{"formula": "CsLiCdF6", "sg": "P312", "xc": "r2SCAN", "lowest optical phonon at the zone centre (negative if imaginary) [cm⁻¹]": 52.19}